Calculated properties

We ran r2SCAN meta-GGA on the AuCd-type MoIr(110) surface (10.6 Å slab) and found that its mean density of states in a window of roughly ±0.2 eV centred on EF is 0.830 states/eV per atom.